DFT results

1. O3 on Ru(0001) + 3.1 Me-amd/nm² precoverage, 1.59 nm² cell, Me-amd: N,N'-dimethylacetamidinate: r²SCAN+rVV10//rev-vdW-DF2 (remark: the same calculation in rev-vdW-DF2 missed its lab check on clean surfaces; includes a transfer of charge that depends on the cell, and is probably overstated; an adsorbed state may be short-lived; only a state on top of the layer, and a chemisorbed one may have been missed; it may split as it lands) adsorption energy E_ads (negative = bound) -1.94 eV